## SrSn3Se4 [Pm]
r2SCAN+rVV10 results
B<sub>0</sub>: 33 GPa

## LaCrAsO [P4/nmm]
r2SCAN results
ΔH<sub>f</sub>: -2.0 eV/atom

## Rb2BaCl6 [P-1]
HSE06 results
computed direct gap E<sub>g</sub>^dir: 3.90 eV

## Ca2SiO4 [Pbam]
HSE06 with spin-orbit coupling where it matters, over all directions results
electron effective mass m*: 0.52 m₀

## orthorhombic La<sub>2</sub>ZrS<sub>5</sub> [Pnma]
r2SCAN results
net spin moment: 0.0 μB/atom

## triclinic WTe<sub>3</sub>O<sub>12</sub> [P-1]
HSE06 results
computed bandgap: 3.6 eV

## tetragonal ZrPt<sub>8</sub> (211) [I4/mmm]
r2SCAN results
surface energy: 2.1 J/m²

## Cs2ZrAs2 [Ibam]
r2SCAN results
ΔH<sub>f</sub>: -0.9 eV/atom